{"formula": "NiAsO3", "sg": "P-31m, trigonal", "xc": "r²SCAN+U+rVV10", "density [g/cm³]": 4.86, "energy above competing phases [meV/atom]": 100}